hybrid DFT (HSE06) predicts that a neutral missing Bi atom (v_Bi) in hexagonal Bi2 Hf3 Mn1 Sc3 in No. 189 (27-atom simulation cell, with respect to the elemental phases) (remark: doubtful: it includes the strain energy of another functional's geometry) has a formation enthalpy of 3.29 eV.

PET-OMat-S (machine-learned potential) predicts that a neutral Pt vacancy (site 1 of 3) in Sr2CaPt4Ga3 in P-4m2 (30-atom cell, from the pure elements) has a formation enthalpy of 1.32 eV.

r2SCAN+rVV10 gives a neutral Ge vacancy in SnGeTe2 in Fdd2 (32-atom cell, from the pure elements) (remark: doubtful: it includes the strain energy of another functional's geometry) a formation enthalpy of 0.45 eV.

DFT (r2SCAN) gives a neutral missing Si atom (Va_Si) in cubic Au1 Si1 V6 in No. 200 (32-atom simulation cell, with respect to the elemental phases) a formation enthalpy of 4.86 eV.